DFT results

compound & case & theory & nearest-neighbour C_ads–Rh_surf distance [Å] & nearest-neighbour H_ads–Rh_surf distance [Å] & length of the longest C-H bond within the adsorbed species [Å] \\
\hline
CH$_{3}$ coadsorbed with acac on Rh(211) (acac preadsorbed at 1.7 nm⁻²) & 1.78 nm² cell, acac: acetylacetonate & rev-vdW-DF2 & 2.11 & 1.96 & 1.15 \\